Task: estimate the r²SCAN with HSE06 band edges result for the Fe_i defect in magnesium aluminium oxide spinel (remark: a lower state may be missing; less sure for a partly filled d or f shell; the host's gap may be too narrow).
Answer: trap level Et − Ev (+/2+) 4.77 eV, trap depth Ec − Et (+/2+) 2.41 eV, trap level Et − Ev (0/+) 6.23 eV, trap depth Ec − Et (0/+) 0.96 eV, trap level Et − Ev (-/0) 6.70 eV and trap depth Ec − Et (-/0) 0.49 eV